First-principles data

According to r²SCAN, interstitial P in Al (space group Fm-3m) (most stable site, P next to 6 Al, host Al displaced off the lattice sites, P taken from PH3 with release of H2) (remark: not checked against measurements) has a solution energy without ZPE correction of 2.65 eV and a ZPE-corrected solution energy of 2.47 eV.
According to r²SCAN, an O atom (bonded to 1 In, 1 Ga and 2 Zn; 3.09 Å from the defect) at an O vacancy (charge 0; the missing O was bonded to 2 In and 2 Zn; nearest metals Zn at 1.6 Å, In at 1.9 Å, In at 2.4 Å, Zn at 2.6 Å and Ga at 3.3 Å) in amorphous 1:1:2 indium-gallium-zinc oxide (remark: such values missed their lab check; a learned potential made the glass) has an electric quadrupole coupling constant C_Q of the O-17 nucleus of -1.83 MHz and a quadrupole asymmetry parameter η of 0.67.
At the r2SCAN+rVV10//rev-vdW-DF2 level, the reaction MoO2I2* → MoO2I* + I* on Mo(321) precovered with 12.6 NH per nm² (1.11 nm² cell) (remark: the same calculation in rev-vdW-DF2 missed its lab check on clean surfaces' barriers; it may split as it lands) shows an activation energy from the adsorbed reactant of 0.52 eV.
According to r2SCAN ΔSCF on r2SCAN+rVV10 geometries, a C atom (bonded to 3 H and C; one of 2 alike) of intact adsorbed AlMe2(OiPr) on am-Al₂O₃ with a surface F concentration of 7.2 at./nm² (adsorption density 0.90 nm⁻²) (remark: its lab check passed, but had no case like this; one small patch, and a learned potential made the glass; the surface is metastable, as it has a lower form; a bond of the surface opens) has an EB(C 1s) (adsorbate-free surface E_vac = 0, calibrated to one experimental line) of 290.64 eV.
At the r2SCAN on HSE06 geometries level, a vacancy–Cu defect pair (V_O–Cu_Zn) in wurtzite zinc oxide (space group P6₃mc, no. 186) (charge 0, spin 1/2, about Cs symmetry, nucleus: O with 4 Zn at 1.97 to 2.01 Å, 3.12 Å from the atom with the most spin) (remark: this charge is never the stable one; the sign means little, as η is near 1) shows a ¹⁷O quadrupolar coupling constant CQ of -0.92 MHz.
At the r2SCAN ΔSCF on r2SCAN+rVV10 geometries level, a Br atom (bonded to Si of the surface) of reacted HBr (split into Br (on Si) and H (on C)) on bare 4H-SiC(112̄0) (adsorption density 0.93 nm⁻²) (remark: not checked against measurements; other products may be lower) shows a Br 3d5/2 binding energy shift relative to Br bonded to H in gas-phase HBr of -3.20 eV, a ΔBE_initial(Br 3d5/2) vs. Br bonded to H in HBr(g) of -0.59 eV and a screening contribution to the Br 3d5/2 binding energy shift with respect to Br bound to H in gaseous HBr of -2.61 eV.
At the GGA-PBEsol level, diffusion of the pair of substitutional P and a vacancy on Al sites along the Σ5 (310)[001] symmetric tilt grain boundary in CsCl-type IrAl (remark: not checked against measurements; a path might leave an antisite behind) shows a migration barrier Em, [13̄0] direction of 4.16 eV, a migration barrier along the easiest direction, referenced to bulk of -0.97 eV and a migration barrier in the easiest direction minus the bulk's, plus the segregation energy of -2.51 eV.
According to optB88-vdW//rev-vdW-DF2, splitting of CH₃OH* into CH₃* and OH* on the (211) face of iridium with preadsorbed fluorine at 12.8 × 10¹⁴ cm⁻² (periodic surface cell of 1.09 square nanometres) (remark: the same calculation in rev-vdW-DF2 missed its lab check on clean surfaces' barriers; the barrier may be far too high, as the path may not begin at the reactant's lowest pose; any barrier to entering the layer is left out) has a transition-state energy referenced to the vapor-phase reactant of 0.20 eV.
At the r2SCAN with half a core hole level, an O atom (neighbours Zn at 1.95 Å (which has 4 O), Zn at 2.07 Å (4 O), In at 2.18 Å (5 O), In at 2.22 Å (5 O)) in amorphous 3:1:2 indium-gallium-zinc oxide (defect-free, melt-quenched sample 6, broadened by 1 eV, energy scale aligned to the experimental peak of ZnO) (remark: such values missed their lab check; a learned potential made the glass) shows an onset energy of the oxygen K-edge NEXAFS spectrum at the 0.25 Mb level of 531.36 eV, a centre of gravity of the oxygen K-edge X-ray absorption spectrum over 528–548 eV of 538.51 eV, a X-ray absorption peak energy Ep (O K edge, 1st of 4 peaks) of 533.2 eV, a hν at the 2nd of 4 O K-edge absorption maxima of 535.6 eV, an energy of the 3rd of 4 absorption maxima at the oxygen K edge of 539.2 eV and an O K-edge XAS peak position (4th of 4 peaks) of 545.8 eV.
At the rev-vdW-DF2 level, the reaction SiH3N(CH3)2* → N(CH3)2* + SiH3* on Si-terminated PtSi(011) (axes b < a < c) precovered with 3.8 CH2CHCH2 per nm² (periodic surface cell of 1.58 square nanometres) (remark: this method missed its lab check on clean surfaces' barriers; it binds differently on the clean surface) shows a transition-state energy relative to that on the clean surface, both referenced to the gas phase of 0.84 eV.
According to r2SCAN on HSE06 geometries, a H–vacancy defect pair (Hᵢ–V_Ge) in α-germanium (at the measured lattice, charge 0, spin 1/2, about Cs symmetry, nucleus: Ge with 3 Ge at 2.46 to 2.55 Å and 1 H at 2.72 Å, 3.57 Å from the atom with the most spin, mean of 2 alike) (remark: probably depends on the cell's size; sensitive to the k-mesh) has a site spin magnetisation (Voronoi-cell integration) of 0.041 electrons.
According to PBEsol on r2SCAN+rVV10 geometries, a shorted capacitor of wurtzite Al0.67Sc0.33N (0001) on Al(111) and under Ru(0001) (8 cation planes thick, ordered alloy with zigzag chains of the rarer cation, fcc Al and hcp Ru strained to fit the film, abrupt single-domain model, polarized away from the top interface) (remark: not checked against measurements) has an internal electric field along the film normal (positive along the polarization) of -1.7 MV/cm.
According to r²SCAN, an O atom (bonded to 1 Ga and 2 Zn; to 1 In, 1 Ga and 2 Zn without the defect; 3.08 Å from the defect) at an O vacancy (charge 0; the missing O was bonded to 1 In, 1 Ga and 1 Zn; nearest metals Ga at 1.7 Å, In at 1.8 Å, Zn at 1.9 Å, Ga at 3.7 Å and In at 4.0 Å) in amorphous In-Ga-Zn oxide (In:Ga:Zn = 1:2:1) (remark: not checked against measurements; a learned potential made the glass; with the core hole its sign may differ) has an initial-state chemical shift of the O 1s binding energy from its mean in the defect-free film of -0.50 eV and an initial-state chemical shift of the O 1s XPS binding energy from the same atom's defect-free value of -0.18 eV.
According to HISS, a Ga dangling bond (backed by two As and one O) with added SH near the interface of Al2O3 on cation-terminated In0.5Ga0.5As(001) (0.3 Å inside In₀.₅Ga₀.₅As from interface 2, where its bottom cation-terminated (001) surface meets Al₂O₃) (remark: one site in one model; the site was built around H, so may be tight; a lower structure may be missing; the passivant also bonds to other atoms; not checked against measurements) has a passivation reaction energy (negative if exothermic) exchanging atoms with orthorhombic S8 and H2 molecules (Fermi level at mid-gap of In0.5Ga0.5As) of -0.84 eV and a passivation energy E_pass (H₂S in, 1/2 H₂ out, negative = exothermic) at midgap Fermi level of In₀.₅Ga₀.₅As of -0.34 eV.
According to r2SCAN-D4/SMD//B3LYP-D4, aqueous Si-Ge scission with NH₂O⁻ as the etching species (Si(OH)₃-GeH₃ cluster for SiGe) (associative pathway, 3 additional explicit waters, etchant concentration 1 mol/L) (remark: this method missed its lab check; ωB97M-V's barriers for Ge and SiGe are far above those from measured etch rates) has a ΔG‡ at 25 °C (maximum rise in G from the reactants or any prior minimum) of 43.0 kJ mol⁻¹ and a lg(k/s⁻¹) per bond from Eyring theory at 25 °C and c(etchant) = 1 mol/L of 5.3.
According to HSE06//r2SCAN+rVV10, the removal of one surface atom as Si(g) on initially bare Si(100), with buckled dimers (p(2×2)), after adsorbing 3.4 N per nm² (1.18 nm² cell) (remark: not checked against measurements; a rebuilt layer, which a real surface needn't reach; an upper bound) has a lowest removal energy found among the sites, with any ligands supplied by the surface of 5.51 eV.
At the RPBE//rev-vdW-DF2 level, the formation of CH₃* and Br* from CH₃Br* on the Mo/N-terminated β-Mo₂N(001) slab (remark: not checked against measurements) shows a reaction energy for separately adsorbed reactants and products of -1.60 eV.
At the LAK + Landauer transport level, Ru at the Σ3 (111)[11̄0] STGB in bcc W (occupying W lattice sites, 1.44 solutes per nm²) (remark: the same calculation in r2SCAN missed its lab check on pure metals' clean boundaries; may not be converged) shows an additional specific resistance due to the solute of 0.050 fΩ m², a specific resistance of 1.73 fΩ m², a mean electron reflectivity of 56.0 % and an areal Landauer conductance of 0.3243 ×10¹⁵ S/m².
At the PBE0-D3(BJ) on r2SCAN+rVV10 geometries level, the reaction Ge-S + NH3 → Ge-NH2 + H-S of one molecule with one Ge-S bond in non-crystalline GeS₂ (a single 2.42 Å bond, picked for its low product energy, between the attacked Ge (bound to 2 S) and the leaving S (bound to 2 Ge, bond angle 89°)) (remark: a learned potential made the glass) shows a calculated HOMO–LUMO gap at Γ of the initial molecule-free cell of 3.00 eV and a calculated Γ-point band gap of the supercell in the pre-reaction complex of 3.06 eV.
At the DLPNO-CCSD(T)/CBS//B3LYP-D4 plus ωB97M-V/SMD solvation level, the water-induced splitting of the Si–N linkage of Si(NH₂)₂(OH)-NHSiH₃ (a molecular model of silicon nitride) in aqueous media (cluster-continuum, 1 added explicit waters, pure H2O, addition–elimination via an adduct) (remark: this method missed its lab check) shows a ΔGPC relative to isolated reactants (T = 25 °C) of -29.8 kJ mol⁻¹.
According to LAK on r2SCAN geometries, an O atom (bonded to 2 In and 2 Zn; 2.91 Å from the defect) at an O vacancy holding one H (charge +1; as H on metal; the missing O was bonded to 1 In and 3 Zn; nearest metals Zn at 1.9 Å, Zn at 2.0 Å, In at 2.3 Å, Zn at 2.6 Å and Zn at 3.4 Å) in amorphous indium-zinc oxide (1:2 In:Zn) (remark: such values missed their lab check; a learned potential made the glass) has an electric quadrupole coupling constant C_Q of the O-17 nucleus of 2.26 MHz.
At the harmonic transition-state theory on r2SCAN+rVV10//rev-vdW-DF2 level, the reaction Ni(iPr-dad)2* → Ni(iPr-dad)* + iPr-dad* on Al-terminated NiAl(100) (iPr-dad: 1,4-diisopropyl-1,4-diazabutadiene) (remark: the same calculation in rev-vdW-DF2 missed its lab check on barriers; the path may rise further; only an estimate, as no saddle converged) shows a log10 of the rate constant of the forward reaction in s⁻¹ at 200 °C of 10.5, a log10 of the rate constant of the forward reaction in s⁻¹ at 300 °C of 10.8, a log10 of the rate constant of the forward reaction in s⁻¹ at 400 °C of 11.1, a base-10 logarithm of the per-site reverse rate constant in s⁻¹ at 300 °C and unit coverages of -26.1 and a log10 of the reaction probability per incident gas molecule at 300 °C of 0.0.
According to HSE, interstitial C near the interface of nitrided SiO2 on the polar faces of 4H-SiC (5.5 Å into the amorphous SiO2 from interface 1, the Si face, (0001), of 4H-SiC against nitrided SiO2, bonded to 1 O + 1 Si at charge +2, bonded to 1 O + 2 Si at charge -1) (remark: one site in one model; this method missed its lab check) has an isotropic C1̄3 HFC of the atom with the most spin, q = +1 of 226.3 MHz.
According to rev-vdW-DF2//r2SCAN+rVV10, the ligand transfer F* + AlCl(CH3)2 → Cl* + AlF(CH3)2, which hands Cl to a top Ga atom (originally bonded to 3 F and 2 O) on fluorinated β-Ga2O3(010), with 11.6 F per nm² (1.37 nm² cell) (remark: not checked against measurements; the surface is metastable, as it has a lower form) has a pre-reaction adsorption energy, negative for a bound state of -1.99 eV and a reaction energy with products still adsorbed, relative to the separated reactants of -1.91 eV.
According to rev-vdW-DF2, the splitting of surface-bound PH₂ into surface-bound PH and one hydrogen adatom on the molybdenum/silicon-terminated (110) face of tetragonal MoSi₂ (remark: the saddle is mainly another motion than the bond's breaking) has a phosphorus-hydrogen distance in the activated complex (bond being broken) of 1.44 Å, an absolute value of the transition-state imaginary frequency, frozen slab of 468 cm⁻¹, a net atomic Bader charges summed over the adsorbate in the transition state of -0.43 e and a ΔZPE‡ (forward) of -0.06 eV.
At the r2SCAN+rVV10 level, a gain peak (mostly the O-H stretch of hydrogen-bonded OH bonded to three Ti; the lower in wavenumber of 2 such) in the infrared difference spectrum (after less before, reacting groups only, field normal to the surface, 20 cm-1 line width) of the step O-H* + MoO2Cl2 → O-MoO2Cl* + HCl on TiN(111):O (full layer at next-N sites) with H on 1 in 3 O (slab model with a cell area of 0.9 nm²) (remark: such values missed their lab check in r2SCAN+rVV10; an idealized termination; the product may have lower forms) shows a harmonic frequency of 3431 cm⁻¹.
According to DD-RSH-CAM, a Rh dopant on an In site in AlIn₃As₄ (space group P4̄3m, no. 215) (ordered alloy) (remark: spin-orbit coupling matters here, and is left out; less sure for a partly filled d or f shell) has a (-/0) CTL above the VBM of 0.76 eV and a (-/0) CTL below the CBM of 0.39 eV.
According to CCSD(T)//ωB97X-D3(BJ), gaseous MoCp(CO) (name: carbonyl(cyclopentadienyl)molybdenum) (remark: a ground state's spin is unsure) has an electron affinity (adiabatic) of 0.80 eV.
According to HSE06 on r2SCAN geometries, an O atom (bonded to 1 Ga and 2 Zn; 3.21 Å from the defect) at interstitial H (charge -1; as a hydroxyl; nearest metals Ga at 2.5 Å, Zn at 2.5 Å, Ga at 2.5 Å, Ga at 2.7 Å and Ga at 2.8 Å) in amorphous Ga-Zn oxide (Ga:Zn = 2:1) (remark: such values missed their lab check; a learned potential made the glass; metals trap two of the electrons) has an electric quadrupole coupling constant C_Q of the O-17 nucleus of 5.44 MHz.
At the GGA-PBEsol level, Zr substituting for Rh at the Σ3 (111)[11̄0] symmetric tilt grain boundary in RhAl with the CsCl structure (1 solute atom per 0.61 nm²) (remark: not checked against measurements; the fracture surfaces are metastable) shows a change in Griffith work of interfacial separation per solute atom (Rice-Wang, negative if embrittling), solute at the energetically preferred site on either fracture surface of -0.51 eV.
According to RPBE on rescaled rev-vdW-DF2 geometries, Sb_Ta in ε-TaN(101̄1) (N termination, site depth 0.9 Å) (optimized geometry has Sb off its nominal site) (remark: the same calculation in rev-vdW-DF2 missed its lab check on pure metals; metastable, as a structure with a displaced host atom lies lower) has an energy change on replacing one tantalum atom with antimony drawn from gaseous SbH₃ less 3/2 H₂, the removed atom going to solid tantalum of 1.21 eV and an E_seg (vs. equivalent site 3.3 Å deep, negative when this site is preferred) of -2.52 eV.
According to LAK on r2SCAN geometries, an O atom (neighbours Ga at 1.83 Å (which has 4 O), Zn at 1.96 Å (4 O), In at 2.18 Å (3 O); 3.1 Å from the defect) at an O vacancy holding one H (charge 0; as H on metal; the missing O was bonded to 2 In and 1 Zn; nearest metals In at 2.1 Å, Zn at 2.5 Å, In at 2.5 Å, Zn at 2.6 Å and Zn at 3.7 Å) in amorphous InGaZnO₄ with a low mass density of 4.75 g cm⁻³ (remark: not checked against measurements; a learned potential made the glass; this form is never the stable one in HSE06) has an oxygen-17 isotropic hyperfine coupling (HFC) of -78.0 MHz, a ¹⁷O hyperfine principal value (smallest in magnitude) of -66.0 MHz, an intermediate-magnitude principal value of the ¹⁷O hyperfine tensor of -67.0 MHz and a ¹⁷O hyperfine principal value (largest in magnitude) of -100 MHz.